Computed values

Within DFT (r2SCAN), a Ga atom (neighbours O at 1.91, 1.92, 1.94, 1.96 and 1.98 Å; nearest metal Ga at 2.83 Å; 4.82 Å from the defect) at an O vacancy (charge +1; the missing O was bonded to 2 Ga and 1 Zn; nearest metals Ga at 1.6 Å, Zn at 2.0 Å, Ga at 2.5 Å, Ga at 2.8 Å and Ga at 3.2 Å) in a-GaZnO (Ga:Zn = 5:1) (remark: a learned potential made the glass; this form is never the stable one in HSE06) is found to have a s-like net spin within the atom's PAW radius of 0.003 electrons, a spin-up minus spin-down p occupancy of the atom's PAW sphere of 0.002 electrons and a d-orbital spin population in the atom's PAW sphere of 0.001 electrons.
Within RPBE on r2SCAN geometries, a recoiling N atom in Si3N4 (β-Si3N4 structure, off the threefold axes, bonded to 3 Si, 182-atom cell at 0 K, kicked about 3° off the line of one of its bonds, away from that neighbour, 54° from pointing at a bonded neighbour, 93° from the c axis, on a line that passes 0.2 Å from the N atom 4.2 Å ahead, one trajectory after a recoil of 20.6 eV) (remark: not checked against measurements) is found to have an excess energy of the relaxed damaged cell over the undamaged cell of 9.60 eV.
An O atom (bonded to 2 In, 1 Ga and 1 Zn; 2.79 Å from the defect) at an O vacancy (charge +2; the missing O was bonded to 2 In and 2 Zn; nearest metals Zn at 2.3 Å, In at 2.5 Å, Zn at 3.1 Å, Ga at 3.3 Å and In at 3.3 Å) in amorphous InGaZnO4 of low density (5.24 g/cm³) was studied in DFT (r2SCAN) (remark: not checked against measurements; a learned potential made the glass; without the cell's charged background, about 0.2 eV higher per unit of positive charge; with the core hole its sign may differ), where its O 1s binding energy shift without final-state effects, relative to the O average in the defect-free film equals 0.57 eV and its initial-state O 1s core-level binding energy shift relative to the same atom in the defect-free structure equals 0.06 eV.
Within PBE0-D3(BJ), the gas-phase reaction La(hfac)3 → La(hfac)2 + hfac (hfac: hexafluoroacetylacetonato) (remark: not checked against measurements) is found to have a bond dissociation energy at 298 K (as an enthalpy) of 439.8 kJ/mol and a reaction entropy change at 298 K, 1 bar of 213 J/(mol K).
The etch step *Ru + *F → RuF(g) (the Ru is an adatom, and takes F from the terrace) on Ru(0001) with 1.0 F per nm² on its terrace (1.01 nm² cell) was studied in r2SCAN+rVV10 (remark: not checked against measurements; the open-shell product is less sure; the saddle may be that of another motion), where its overall barrier height with desorption, max(E_j − E_i) for state j after state i equals 5.11 eV.
the gas-phase dissociative ionization e⁻ + ScO(OH) → ScO + OH⁺ + 2 e⁻ was studied in PBE0-D3(BJ)//ωB97X-D3(BJ) (remark: not checked against measurements), where its reaction threshold energy from thermochemistry at 0 K equals 17.55 eV.
A free-standing 1.68 nm diameter [100] nanowire of Ir (Fm-3m) (60 atoms per repeat, 300 K, current along the wire) was studied in PBEsol on rescaled r2SCAN geometries (remark: not checked against measurements; the k-mesh may miscount a channel), where its conductance in the ballistic limit equals 22.7 G₀, its Sharvin conductance per unit cross section G_Sh/A equals 0.796 ×10¹⁵ S/m², its (G_bal/A)/(G_bal/A)_bulk equals 0.387 and its relative conductivity σ/σ_bulk (constant-τ approximation, same τ for both) equals 0.190.
Within r2SCAN+rVV10//rev-vdW-DF2, NH3 adsorbed on tetragonal MoSi2(110) with mixed Mo/Si termination (remark: the same calculation in rev-vdW-DF2 missed its lab check on binding energies) is found to have a free energy of adsorption with harmonic vibrational contributions at 200 °C and 10 Pa of -0.12 eV, a free energy of adsorption with harmonic vibrational contributions at 300 °C and 10 Pa of 0.10 eV and a free energy of adsorption with harmonic vibrational contributions at 400 °C and 10 Pa of 0.31 eV.
Within r2SCAN ΔSCF on r2SCAN+rVV10 geometries, an O atom (in HO2; bonded to O, and to 2 Zr of the surface; accepting an H bond from O) of reacted H2O2 (split into HO2 (on Zr) and H (on O)) on (-111)-oriented monoclinic ZrO2 after surface hydroxylation (4.5 × 10¹⁴ OH/cm² in bridging sites) (coverage 0.75 × 10¹⁴ cm⁻²) (remark: not checked against measurements; other products may be lower) is found to have an initial-state part of the O 1s shift (relative to O bonded to H and O in gaseous H2O2) of -0.72 eV.
the transfer of one CH3C(O)CHC(CH2)O ligand from adsorbed Ir(CH3C(O)CHC(CH2)O)(CO)2 onto the Al/Ir-terminated IrAl(110) surface to leave adsorbed Ir(CO)2 was studied in r2SCAN+rVV10//rev-vdW-DF2 (remark: this method puts whole depositions too far uphill), where its reaction energy for separately adsorbed reactants and products equals -0.37 eV.
Within DFT (r2SCAN), Ir_Al in TiAl3 (I4/mmm) (most favorable crystallographically distinct site, rich conditions limited only by the pure elements or spontaneous vacancies, no other intermetallics or compounds included) (remark: not checked against measurements) is found to have a heat of solution of bulk iridium at the Ti-rich limit of -1.03 eV and a heat of solution of bulk iridium at the Al-rich limit of -0.45 eV.
Zr_Ga in GaAl7N8 (Cm) (ordered alloy) was studied in DD-RSH-CAM (remark: a lower state may be missing; this method missed its lab check on levels), where its emission FWHM at 300 K for hole capture in charge state 0 equals 0.63 eV.